First-principles data

Within r2SCAN, CaMgCo2O6 [C2/c] is found to have a theoretical density of 3.86 g/cc, a formation energy ΔEcp relative to the most competing phases of 103 meV/atom and a cohesive energy of 4.90 eV atom⁻¹. K3As [P63/mmc] was studied in HSE06, where its calculated energy gap equals 0.74 eV. Na4Ti2Ta2O11 [R-3m] was studied in r2SCAN+U, where its theoretical density equals 4.88 g/cc and its formation energy ΔEcp relative to the most competing phases equals 92 meV/atom. Within r2SCAN+U, ZnCrF4 [C2/m] is found to have a calculated energy gap of 1.45 eV. Within r2SCAN+rVV10, Cs3Cu7Se6 [Cm] (no spin) is found to have an E_form of -0.59 eV atom⁻¹. Within r2SCAN, PbCu2S2 [I4/mmm] is found to have a calculated energy gap of 0.34 eV. Li2Nd [I4/mmm] was studied in r2SCAN+rVV10, where its E_form equals 0.04 eV atom⁻¹. Within PBEsol, Li2B2S5 [Cmcm] is found to have an E_form of -0.71 eV atom⁻¹. Within PBE, IrAl3 [Pm-3n] is found to have a mean atomic volume of 14.7 Å³ per atom. Within spin-polarised G0W0 from HSE06, Mn2FeWO6 [P1] is found to have an energy of the lowest unoccupied d state relative to the CBM (G0W0 on HSE06) of 0.00 eV. β-lithium nitride was studied in PBE, where its theoretical density equals 1.67 g/cc, its formation energy ΔEcp relative to the most competing phases equals 18 meV/atom and its cohesive energy equals 2.89 eV atom⁻¹. As measured, Li3N (P6/mmm) has a density of 1.27 g/cm³. Within r2SCAN, Ge2AsP3 [Pnma] is found to have a mean atomic volume of 23.9 Å³ per atom. Within r2SCAN+U, La3CoO6 [Cmc21] is found to have a theoretical density of 6.00 g/cc and a formation energy ΔEcp relative to the most competing phases of 9 meV/atom. Within r2SCAN, Ti2H3 [Pn-3m] is found to have a calculated energy gap of 0.00 eV. Fe3Co4Al [Im-3m] was studied in PBE, where its E_form equals -0.19 eV atom⁻¹. K2ThO3 [C2/m] was studied in HSE06, where its calculated smallest direct band-gap energy Eg,dir equals 5.27 eV. SrIrPtSnSi [P4/nmm] was studied in r2SCAN, where its magnetization M equals 0.00 μ_B/atom. BaBe2B2O6 [P42/nmc] was studied in r2SCAN, where its E_form equals -2.83 eV atom⁻¹. niobium oxytriiodide [C2] was studied in r2SCAN, where its ε∞ (r2SCAN) equals 6.50. KCu3Te2 [P63/mmc] was studied in HSE06, where its calculated smallest direct band-gap energy Eg,dir equals 1.85 eV. Within r2SCAN+rVV10, ordered Rb1.5K0.5NaP [P3m1] is found to have a mean atomic volume of 32.3 Å³ per atom. Within r2SCAN+U, FeF3 [I4/mmm] is found to have a theoretical density of 3.45 g/cc. Measurements on FeF3 (hexagonal) find a density of 3.52 g/cm³. Ta3As2Te2 [R-3m] was studied in r2SCAN+rVV10, where its E_form equals -0.46 eV atom⁻¹. Within r2SCAN, MnCrO3 [P-1] is found to have a magnetization M of 0.00 μ_B/atom. Within PBE, VPdIn [P63/mmc] is found to have a max. atomic moment of 2.00 Bohr magnetons, a volume magnetization μ0M of 0.00 T, a Fermi-level spin polarization magnitude of 0.0 % and a lowest energy among non-FM spin configurations, referenced to FM of -209 meV per magnetic atom. Within PBE, Al4SiC4 [P63mc] is found to have a theoretical density of 2.98 g/cc, a formation energy ΔEcp relative to the most competing phases of 48 meV/atom and a cohesive energy of 5.59 eV atom⁻¹. When Al4SiC4 (P63mc) is measured, the density is 3.03 g/cm³ (hexagonal). Ni3InAlSe2 [R-3m] was studied in r2SCAN (remark: the magnetic order is undecided), where its magnetization M equals 0.04 μ_B/atom. Within r2SCAN, Ag3Fe5O9 [Cm] is found to have a magnetization M of 0.29 μ_B/atom. MgCuAs [P63mc] was studied in r2SCAN, where its theoretical density equals 5.16 g/cc and its cohesive energy equals 3.20 eV atom⁻¹. MnTiN2 [P3m1] was studied in LDA+U, where its spin-spiral wavenumber q (generalised Bloch theorem) equals 787 ° per nm. Within PBE, InTeI [P21/c] is found to have a theoretical density of 4.51 g/cc, a formation energy ΔEcp relative to the most competing phases of -42 meV/atom and a cohesive energy of 2.45 eV atom⁻¹. Experiment gives InTeI (P21/c) a density of 5.07 g/cm³ (monoclinic, experimental density, not X-ray). Within r2SCAN, CaGeSe2 [R-3m] is found to have a magnetization M of 0.00 μ_B/atom.